{"formula": "Au1 Mg1 Zn1", "sg": "P-62m", "xc": "DFT-r2SCAN", "mean atoms-in-molecules (AIM) basin volume for Mg [Å³]": 6.5, "mean atoms-in-molecules (AIM) basin volume for Au [Å³]": 31.1, "mean atoms-in-molecules (AIM) basin volume for Zn [Å³]": 15.7}
{"formula": "Ge2 Sn2 Zr5", "sg": "Cmce", "xc": "DFT-r2SCAN", "dNN(Ge–Ge) [Å]": 2.70, "nearest-neighbour Zr–Ge distance [Å]": 2.76, "nearest-neighbour Zr–Sn distance [Å]": 2.93}
{"formula": "ScRh2IrB", "sg": "P4/mmm", "xc": "DFT-r2SCAN", "n(Sc 3d) per atom summed over filled states": 1.7, "scandium 3d band centre (filled states only, Fermi level at zero) [eV]": -2.63, "n(Rh 4d) per atom summed over filled states": 8.3, "rhodium 4d band centre (filled states only, Fermi level at zero) [eV]": -2.90, "n(Ir 5d) per atom summed over filled states": 8.0, "iridium 5d band centre (filled states only, Fermi level at zero) [eV]": -3.15}
{"formula": "Ag1 K3 O9 Pu2", "sg": "P-3m1", "xc": "DFT-HSE06", "theoretical energy gap [eV]": 2.04}
{"formula": "At1 La1 Na2 O6", "sg": "R-3", "xc": "DFT-HSE06", "theoretical direct band gap [eV]": 3.06, "theoretical electronic band gap Eg with SOC included [eV]": 2.81, "theoretical Eg^dir (with SOC) [eV]": 3.11}
{"formula": "Al1 Mo2 Si3", "sg": "P4mm", "xc": "DFT-r2SCAN", "n(Mo 4d) per atom summed over filled states": 5.6, "molybdenum 4d band centre (filled states only, Fermi level at zero) [eV]": -2.31, "n(Al 3p) per atom summed over filled states": 2.1, "aluminum 3p band centre (filled states only, Fermi level at zero) [eV]": -3.89, "n(Si 3p) per atom summed over filled states": 2.6, "silicon 3p band centre (filled states only, Fermi level at zero) [eV]": -3.88}
{"formula": "P1 Sb2 Ti4", "sg": "Pbam", "xc": "DFT-r2SCAN", "absorptive part ε2 of the interband dielectric function averaged from 800 to 2500 nm": 30}
{"formula": "Br6 H2 W1", "sg": "C2/c", "xc": "r2SCAN+U+rVV10", "size of the spin moment per tungsten atom with spin-orbit interaction included [μB]": 1.32}
{"formula": "Ge1 La4 P2 S1", "sg": "P2/m", "xc": "r2SCAN+rVV10", "S quadrupolar coupling constant CQ (absolute value) [MHz]": 1.72, "highest S NQR frequency [MHz]": 0.865}
{"formula": "Cu5 Mg8 Y5", "sg": "Pmma", "xc": "DFT-r2SCAN", "heat of formation [eV per atom]": -0.18}
{"formula": "Ag1 O8 W2 Y1", "sg": "P2/c", "xc": "DFT-r2SCAN", "energy above the convex hull [meV atom⁻¹]": 24, "cohesion energy [eV per atom]": 6.25, "ρ [g cm⁻³]": 7.52, "ΔHf (incl. SOC) [eV per atom]": -2.438}
{"formula": "In4GeS4", "sg": "Pa-3", "xc": "DFT-r2SCAN", "n(In 5s) per atom summed over filled states": 1.0, "DOS-weighted average of E − E_VBM over occupied In 5s states [eV]": -5.13, "n(In 5p) per atom summed over filled states": 1.5, "n(Ge 4s) per atom summed over filled states": 1.3, "DOS-weighted average of E − E_VBM over occupied Ge 4s states [eV]": -7.70, "n(Ge 4p) per atom summed over filled states": 3.0}